First-principles data

At the HSE06-D3(BJ)//r2SCAN+rVV10 with a ωB97M-V cluster correction level, the etch step (*Si)2(*SiH)Si(NH2) + HF(g) + H2O(g) → (*Si)2SiF(NH2) + *SiH2 + H2O(g) (HF breaking the Si-Si dimer bond, with H2O as the proton's relay) on (NH2 + H)/Si(100)-(2×1) (one pair on each dimer, every NH2 on the same side of the row) (cell area 1.18 nm²) (remark: r2SCAN+rVV10 missed its lab check on barriers) shows an Ea (from the adsorbed state) of 2.22 eV.